DFT results

r²SCAN+rVV10 predicts that NbNaS2 [P6_3/mmc] has a density of 4.23 g/cm³, an energy above competing phases of -61 meV/atom and a cohesive energy of 4.96 eV/atom.
r2SCAN predicts that ilmenite-type sodium niobate [R-3] has a calculated band gap of 4.57 eV. In the lab, NaNbO3 (Pbcm) shows a band gap of 3.4 eV (photoconductivity).
r2SCAN gives V3B8 [Fmmm] a net moment of 0.00 μB per atom.
r2SCAN gives GaDy3O6 [Cmc2_1] a density of 8.23 g/cm³ and an energy above competing phases of -3 meV/atom.
r2SCAN gives Ta2OF4 [Im-3m] a volume of 12.4 Å³ per atom.
AMSET without the carriers' screening of phonons (r²SCAN's bands fitted to HSE06's, with spin-orbit coupling) gives ZnSb2 [P4_12_12] (temperature: 600, bands: hse06, carriers: holes, doping: 19) a rate at which polar phonons scatter holes in the pure crystal at 600 K of 12.9 per ps and a Seebeck coefficient with 10¹⁹ holes per cm³ at 600 K by AMSET of 355 μV/K.
r²SCAN+D4 gives AlGeSe [R-3m] a density of 4.07 g/cm³ and an energy above competing phases of 12 meV/atom.
r2SCAN gives the (010) surface of CuGaGeSiAs2P2 [P1] (remark: may be polar) a surface energy of 0.97 J/m².
r2SCAN predicts that CrCo20Sn2B6 [Fm-3m] has a volume of 10.0 Å³ per atom.
r²SCANh predicts that Si3Se [Cmcm] has a net moment of 0.00 μB per atom.
r²SCAN, from the Fermi surface gives Pb4Sb3 [R-3m] a mean plasma frequency in r2SCAN of 4.58 eV.
r²SCAN+rVV10 gives Sr4O3 [R-3m] a net moment of 0.00 μB per atom.
r2SCAN gives Ge9O3N10 [P6_3/m] a density of 4.13 g/cm³, an energy above competing phases of 28 meV/atom and a cohesive energy of 4.62 eV/atom.
r2SCAN predicts that BO (boron monoxide) [Pnnm] has a density of 2.03 g/cm³, an energy above competing phases of 208 meV/atom and a cohesive energy of 6.42 eV/atom.
G0W0 with the Bethe-Salpeter equation (from r²SCAN) gives MoLiOBrF4 [P1] an energy of the lowest direct exciton by G0W0 and the Bethe-Salpeter equation of 1.30 eV and a binding energy of the lowest singlet exciton on G0W0's levels of 1.36 eV.
r2SCAN gives ordered W0.5Mo0.5B2 [Pmmn] a net moment of 0.00 μB per atom.